Computed values

r²SCAN run on orthorhombic PtCuY2Ba2O8 (Pnma) finished: elastic modulus c44 = 64.4 GPa, elastic modulus c55 = 68.3 GPa, elastic modulus c66 = 58.8 GPa
r2SCAN+rVV10 run on InSnTe3 (C2/m) finished: elastic modulus c11 = 35.9 GPa, elastic modulus c12 = 26.5 GPa, elastic modulus c13 = -4.9 GPa, elastic modulus c22 = 93.2 GPa, elastic modulus c23 = 22.5 GPa, elastic modulus c33 = 20.3 GPa
r2SCAN+rVV10 run on monoclinic C11H4O3S2 (P21) finished: elastic modulus c46 = -4.6 GPa
r²SCAN run on triclinic CrBa2N3 (P-1) finished: elastic modulus c45 = -0.3 GPa, elastic modulus c46 = 1.7 GPa, elastic modulus c56 = -3.3 GPa
r²SCAN run on Y2Ni2Ga (C2/c) finished: elastic modulus c46 = 2.3 GPa
r2SCAN+rVV10 run on SnSO4 (P-1) finished: elastic modulus c11 = 55.2 GPa, elastic modulus c12 = 29.9 GPa, elastic modulus c13 = 15.1 GPa, elastic modulus c22 = 63.2 GPa, elastic modulus c23 = 10.9 GPa, elastic modulus c33 = 44.5 GPa
r2SCAN+rVV10 run on orthorhombic K2P2S6 (Immm) finished: elastic modulus c11 = 51.2 GPa, elastic modulus c12 = 5.0 GPa, elastic modulus c13 = 5.4 GPa, elastic modulus c22 = 22.1 GPa, elastic modulus c23 = 11.1 GPa, elastic modulus c33 = 39.7 GPa
r2SCAN+rVV10 run on Ba2Zn2Sb3 (C2/m) finished: elastic modulus c46 = -2.8 GPa
r²SCAN run on V4O5(AsO4)2 (P1) finished: elastic modulus c45 = 4.9 GPa, elastic modulus c46 = 0.6 GPa, elastic modulus c56 = 2.4 GPa
r²SCAN run on Hf3ZrV8 (P3m1) (remark: elastically unstable) finished: elastic modulus c11 = 123 GPa, elastic modulus c12 = 140 GPa, elastic modulus c13 = 91.2 GPa, elastic modulus c33 = 142 GPa, elastic modulus c44 = 9.1 GPa, elastic modulus c14 = -1.3 GPa
r2SCAN+rVV10 run on trigonal Ca2N (P-3m1) finished: elastic modulus c11 = 108 GPa, elastic modulus c12 = 29.7 GPa, elastic modulus c13 = 4.9 GPa, elastic modulus c33 = 61.6 GPa, elastic modulus c44 = 1.7 GPa, elastic modulus c14 = -1.4 GPa
r2SCAN+rVV10 run on triclinic C12H30N2O14 (P-1) finished: elastic modulus c24 = -0.1 GPa, elastic modulus c25 = -0.4 GPa, elastic modulus c26 = 0.4 GPa, elastic modulus c34 = 2.0 GPa, elastic modulus c35 = -1.7 GPa, elastic modulus c36 = -0.4 GPa
r2SCAN+rVV10 run on C11H13NO (P21) finished: elastic modulus c44 = 4.9 GPa, elastic modulus c55 = 5.0 GPa, elastic modulus c66 = 14.0 GPa, elastic modulus c15 = 0.7 GPa, elastic modulus c25 = -0.6 GPa, elastic modulus c35 = 0.5 GPa
r2SCAN+rVV10 run on C5H13ClN2O2 (P21) finished: elastic modulus c11 = 41.5 GPa, elastic modulus c12 = 17.3 GPa, elastic modulus c13 = 15.2 GPa, elastic modulus c22 = 35.6 GPa, elastic modulus c23 = 17.6 GPa, elastic modulus c33 = 34.2 GPa
r2SCAN+U run on orthorhombic perovskite TiNdO3 finished: elastic modulus c11 = 232 GPa, elastic modulus c12 = 151 GPa, elastic modulus c13 = 156 GPa, elastic modulus c22 = 268 GPa, elastic modulus c23 = 125 GPa, elastic modulus c33 = 277 GPa
r2SCAN+rVV10 run on monoclinic C6H11Cl13N2Zn6 (C2) finished: elastic modulus c11 = 19.5 GPa, elastic modulus c12 = 10.7 GPa, elastic modulus c13 = 6.8 GPa, elastic modulus c22 = 27.0 GPa, elastic modulus c23 = 9.3 GPa, elastic modulus c33 = 20.4 GPa
r²SCAN run on triclinic WPaLi2O6 (P-1) finished: elastic modulus c45 = -2.2 GPa, elastic modulus c46 = 12.0 GPa, elastic modulus c56 = -20.8 GPa
r²SCAN run on tetragonal ZnNi4Y2P3 (P-4m2) finished: elastic modulus c11 = 252 GPa, elastic modulus c12 = 78.5 GPa, elastic modulus c13 = 125 GPa, elastic modulus c33 = 217 GPa, elastic modulus c44 = 86.1 GPa, elastic modulus c66 = 59.9 GPa
r²SCAN run on K3NpMo2O10 (P-1) finished: elastic modulus c11 = 58.5 GPa, elastic modulus c12 = 16.3 GPa, elastic modulus c13 = 19.7 GPa, elastic modulus c22 = 49.6 GPa, elastic modulus c23 = 16.8 GPa, elastic modulus c33 = 67.3 GPa
r2SCAN+rVV10 run on Sr6IrN (C2/m) finished: elastic modulus c11 = 51.1 GPa, elastic modulus c12 = 11.0 GPa, elastic modulus c13 = 21.6 GPa, elastic modulus c22 = 27.7 GPa, elastic modulus c23 = 6.7 GPa, elastic modulus c33 = 45.1 GPa
r2SCAN+U run on monoclinic Mn4CoO8 (C2/m) finished: elastic modulus c11 = 290 GPa, elastic modulus c12 = 86.7 GPa, elastic modulus c13 = 44.4 GPa, elastic modulus c22 = 326 GPa, elastic modulus c23 = 62.7 GPa, elastic modulus c33 = 116 GPa
r2SCAN+rVV10 run on tetragonal AgGdTe2 (P-421m) finished: elastic modulus c11 = 67.1 GPa, elastic modulus c12 = 32.5 GPa, elastic modulus c13 = 36.2 GPa, elastic modulus c33 = 61.1 GPa, elastic modulus c44 = 25.2 GPa, elastic modulus c66 = 37.9 GPa
r²SCAN run on tetragonal Zn2Rh2La (I4/mmm) finished: elastic modulus c11 = 145 GPa, elastic modulus c12 = 98.0 GPa, elastic modulus c13 = 84.6 GPa, elastic modulus c33 = 167 GPa, elastic modulus c44 = 16.5 GPa, elastic modulus c66 = 44.7 GPa
r2SCAN+rVV10 run on triclinic C11H18N2O2 (P-1) finished: elastic modulus c44 = 4.7 GPa, elastic modulus c55 = 11.1 GPa, elastic modulus c66 = 6.1 GPa, elastic modulus c14 = -1.6 GPa, elastic modulus c15 = 0.1 GPa, elastic modulus c16 = -1.3 GPa
r²SCAN run on orthorhombic AgPtBa2 (Amm2) finished: elastic modulus c11 = 50.5 GPa, elastic modulus c12 = 27.6 GPa, elastic modulus c13 = 25.3 GPa, elastic modulus c22 = 54.3 GPa, elastic modulus c23 = 22.2 GPa, elastic modulus c33 = 48.2 GPa
r²SCAN run on Ca8N4S (F-43m) finished: elastic modulus c11 = 63.7 GPa, elastic modulus c12 = 49.9 GPa, elastic modulus c44 = 27.8 GPa
r²SCAN run on Sr3UN4 (P2/c) finished: elastic modulus c46 = -14.7 GPa
r²SCAN run on TiV2Mo2 (Cmcm) finished: elastic modulus c11 = 276 GPa, elastic modulus c12 = 140 GPa, elastic modulus c13 = 185 GPa, elastic modulus c22 = 290 GPa, elastic modulus c23 = 147 GPa, elastic modulus c33 = 251 GPa
r²SCAN run on BaMg2PtAg (I4mm) finished: elastic modulus c11 = 73.6 GPa, elastic modulus c12 = 31.8 GPa, elastic modulus c13 = 41.1 GPa, elastic modulus c33 = 73.5 GPa, elastic modulus c44 = 20.4 GPa, elastic modulus c66 = 21.1 GPa
r2SCAN+rVV10 run on monoclinic SnZnCu2Te3Se (Cm) finished: elastic modulus c46 = 0.0 GPa
r²SCAN run on triclinic Mn8NbSc3 (P1) finished: elastic modulus c45 = 1.3 GPa, elastic modulus c46 = -1.5 GPa, elastic modulus c56 = 8.7 GPa
r2SCAN+U run on rhombohedral Ti2NiMgO6 (R3) finished: elastic modulus c15 = -4.7 GPa